{"formula": "non-crystalline In–Ga–Zn oxide with [In]:[Ga]:[Zn] = 2:1:1", "case": "In atom (bonded to 6 O at 2.14 to 2.29 Å), quenched structure 5, no defects", "xc": "LAK on r²SCAN geometries", "remark": "such values missed their lab check, which had only other elements; a learned potential made the glass; the sign means little, as η is near 1", "¹¹⁵In nuclear quadrupole coupling constant (C_Q) [MHz]": 90}
{"formula": "non-crystalline In–Ga–Zn oxide with [In]:[Ga]:[Zn] = 4:1:1", "case": "In atom (bonded to 6 O; 3.58 Å from the defect) at an O vacancy holding two H (charge 0; as two H on metals; the missing O was bonded to 3 In and 1 Zn; nearest metals In at 2.1 Å, In at 2.1 Å, In at 2.1 Å, In at 3.3 Å and In at 3.8 Å)", "xc": "HSE06 on r²SCAN geometries", "remark": "such values missed their lab check, which had only other elements; a learned potential made the glass; includes a lasting rearrangement of the glass", "¹¹⁵In nuclear quadrupole coupling constant (C_Q) [MHz]": 131}
{"formula": "amorphous InGaZnO4 (cooled at 270 K/ps)", "case": "In atom (bonded to 4 O and 1 H; to 5 O without the defect; 2.19 Å from the defect) at an O vacancy holding two H (charge +2; as one H on metal and a hydroxyl; the missing O was bonded to 2 In, 1 Ga and 1 Zn; nearest metals Ga at 1.7 Å, Zn at 2.2 Å, In at 2.3 Å, In at 2.3 Å and In at 3.7 Å)", "xc": "LAK on r²SCAN geometries", "remark": "such values missed their lab check, which had only other elements; a learned potential made the glass; the sign means little, as η is near 1", "¹¹⁵In nuclear quadrupole coupling constant (C_Q) [MHz]": -101}
{"formula": "amorphous In2O3", "case": "In atom (bonded to 6 O; 3.91 Å from the defect) at interstitial H (charge -1; as a hydroxyl; nearest metals In at 2.7 Å, In at 2.8 Å, In at 2.9 Å, In at 3.0 Å and In at 3.1 Å)", "xc": "LAK on r²SCAN geometries", "remark": "such values missed their lab check, which had only other elements; a learned potential made the glass; it may ionize in a larger cell; metals trap two of the electrons, and in HSE06 such forms are almost never as stable as charge +1", "¹¹⁵In nuclear quadrupole coupling constant (C_Q) [MHz]": 126}
{"formula": "amorphous In-Ga-O with In:Ga = 1:1", "case": "In atom (bonded to 5 O; 2.61 Å from the defect) at interstitial H (charge -1; as a hydroxyl; nearest metals Ga at 2.4 Å, In at 2.6 Å, Ga at 2.9 Å, Ga at 3.0 Å and Ga at 3.1 Å)", "xc": "LAK on r²SCAN geometries", "remark": "such values missed their lab check, which had only other elements; a learned potential made the glass; metals trap two of the electrons, and in HSE06 such forms are almost never as stable as charge +1; includes a lasting rearrangement of the glass", "¹¹⁵In nuclear quadrupole coupling constant (C_Q) [MHz]": -204}
{"formula": "non-crystalline In–Ga–Zn oxide with [In]:[Ga]:[Zn] = 5:1:6", "case": "In atom (bonded to 5 O; 3.62 Å from the defect) at an O vacancy holding one H (charge -1; as H on metal; the missing O was bonded to 1 In, 1 Ga and 2 Zn; nearest metals Zn at 2.0 Å, In at 2.1 Å, Zn at 2.3 Å, Ga at 2.4 Å and Zn at 2.9 Å)", "xc": "r2SCAN", "remark": "such values missed their lab check, which had only other elements; a learned potential made the glass; it may ionize in a larger cell; metals trap two of the electrons, and in HSE06 such forms are almost never as stable as charge +1", "¹¹⁵In nuclear quadrupole coupling constant (C_Q) [MHz]": 87, "η (EFG)": 0.43}
{"formula": "amorphous In-Zn-O with In:Zn = 1:3", "case": "In atom (bonded to 5 O; 3.67 Å from the defect) at an O vacancy (charge +2; the missing O was bonded to 1 In and 3 Zn; nearest metals Zn at 2.0 Å, Zn at 2.3 Å, In at 2.6 Å, Zn at 2.7 Å and Zn at 3.3 Å)", "xc": "LAK on r²SCAN geometries", "remark": "such values missed their lab check, which had only other elements; a learned potential made the glass", "¹¹⁵In nuclear quadrupole coupling constant (C_Q) [MHz]": 214}
{"formula": "non-crystalline In–Ga–Zn oxide with [In]:[Ga]:[Zn] = 4:2:3", "case": "In atom (bonded to 5 O at 2.10 to 2.27 Å), quenched structure 1, no defects", "xc": "HSE06 on r²SCAN geometries", "remark": "such values missed their lab check, which had only other elements; a learned potential made the glass", "¹¹⁵In nuclear quadrupole coupling constant (C_Q) [MHz]": -165}